Simulation summary

tetragonal Ta4VC4 (I4/m) | PBEsol | formation energy from the elements -0.66 eV atom⁻¹
PdSi2 (Fm-3m) | PET-MAD-S 1.6 (machine-learned potential) | bulk elastic modulus 130 GPa